{"compound": "amorphous-phase InGaZnO₄", "system": "O atom (bonded to 3 In and 1 Zn; 2.61 Å from the defect) at an O vacancy (charge 0; the missing O was bonded to 3 In and 1 Ga; nearest metals Ga at 1.4 Å, In at 1.9 Å, In at 2.2 Å, In at 2.6 Å and Ga at 3.4 Å)", "method": "LAK on r2SCAN geometries", "remark": "such values missed their lab check; a learned potential made the glass", "¹⁷O quadrupolar coupling constant C_Q [MHz]": 1.42}